At the PBEsol level, migration of the Ag interstitial in 4H-SiC (P6₃mc) (path: the lowest for long-range travel within one plane, charge +1) (remark: a rival form or path lies close; not checked against measurements) shows a minimum eigenvalue of ΔPij = Pij(saddle) − ⟨Pij(ground state)⟩, averaged over orientations, P being the elastic dipole tensor (positive for expansion) of -3.7 eV, a middle principal value of the elastic dipole difference between the transition state and the orientational average of the ground state, positive for expansion of -0.5 eV and a largest principal value of the saddle-point elastic dipole tensor relative to the orientationally averaged ground-state dipole tensor (positive for lattice expansion) of 10.6 eV.
According to PBEsol, V_O-mediated S_O diffusion in monoclinic HfO₂ (path: the lowest for long-range travel within one plane, charge 0) (remark: a rival form or path lies close; not checked against measurements) has a minimum eigenvalue of ΔPij = Pij(saddle) − ⟨Pij(ground state)⟩, averaged over orientations, P being the elastic dipole tensor (positive for expansion) of -0.2 eV, a middle principal value of the elastic dipole difference between the transition state and the orientational average of the ground state, positive for expansion of 0.9 eV and a largest principal value of the saddle-point elastic dipole tensor relative to the orientationally averaged ground-state dipole tensor (positive for lattice expansion) of 9.2 eV.
According to r2SCAN, migration of the O interstitial in GaN (path: the lowest for long-range travel within one plane, charge 0) (remark: a rival form or path lies close; not checked against measurements) has a minimum eigenvalue of ΔPij = Pij(saddle) − ⟨Pij(ground state)⟩, averaged over orientations, P being the elastic dipole tensor (positive for expansion) of -9.7 eV, a middle principal value of the elastic dipole difference between the transition state and the orientational average of the ground state, positive for expansion of 2.4 eV and a largest principal value of the saddle-point elastic dipole tensor relative to the orientationally averaged ground-state dipole tensor (positive for lattice expansion) of 6.7 eV.